Rh5NbSc4 (#123) by r2SCAN → Sc–Rh nearest-neighbor distance 2.76 Å, Nb–Rh nearest-neighbor distance 2.77 Å
Os2Tl3NaO9 (#63) by r2SCAN → Os–O nearest-neighbor distance 1.77 Å, Na–O nearest-neighbor distance 2.34 Å, Tl–O nearest-neighbor distance 2.89 Å